Calculated properties

compound & space group & system & method & remark & result & measured \\
\hline
Mg$_2$STe & R3m & - & PBEsol+D3 & doubtful & orientationally averaged effective hole mass (harmonic average) 0.426 m₀ & - \\
Cd2SSe & P3m1 & - & MACE-MPA-0 (machine-learned potential) & - & cell volume per atom 28.2 Å^3/atom & - \\
ErAu & Cmcm & - & PBEsol & - & theoretical bandgap 0.00 eV & - \\
TaS$_2$ & - & two-dimensional crystal, 2L, θ = 180°, S atop S & PBE+D3(BJ) & - & work function φ 5.92 eV & - \\
InSbSeTe2 & - & sheet & HSE06@PBE & - & theoretical lowest direct bandgap 1.226 eV & - \\
Sc$_2$AlN$_3$ & Immm & - & PET-MAD-S 1.6+D3(BJ) (machine-learned potential) & - & formation energy per atom -1.97 eV/atom & - \\
Ga3AlN2Sb2 & Cm & - & PBEsol & - & electronic density of states near the Fermi level (within about 0.4 eV) 0.218 states/eV per atom & - \\
Sc$_2$AlGaN$_4$ & P3m1 & m/n superlattice, m = 3, n = 3 & PET-OMAD-S (machine-learned potential) & - & formation energy per atom -1.34 eV/atom & - \\
CsLuSe$_2$ & R$\bar{3}$m & - & LAK & - & orientationally averaged effective hole mass (harmonic average) 0.478 m₀ & - \\
Cd2Pb2SSeTe2 & No. 6 & 1 + 1 superlattice & PBE & - & cell volume per atom 32.7 Å^3/atom & - \\
SrCaH$_4$ & P4/mmm & m/n superlattice, m = 1, n = 1 & PBE & - & cell volume per atom 15.3 Å^3/atom & - \\
TiSe$_2$ & - & two-dimensional crystal & MACE-MPA-0 (machine-learned potential) & doubtful: it includes the strain energy of another functional's geometry & formation energy per atom -1.10 eV/atom & - \\
FeCoNi & Pmm2 & m/n superlattice, m = 1, n = 1 & PET-OMat-S (machine-learned potential) & - & cell volume per atom 11.1 Å^3/atom & - \\
In$_2$GaP$_2$As & Imm2 & - & GW (G0W0@PBEsol) & - & theoretical bandgap 0.86 eV & - \\
MgSnO3 & R3m & - & mBJ & - & theoretical bandgap 2.59 eV & MgSnO3 (phase not stated): optical gap 3.38 eV (film, direct allowed, spray-deposited from 1:1 Mg:Sn solution, annealed at 500 C, Tauc plot) \\
Zn$_2$PBr & - & two-dimensional crystal & revPBE+D3(BJ) & - & theoretical lowest direct bandgap 0.492 eV & - \\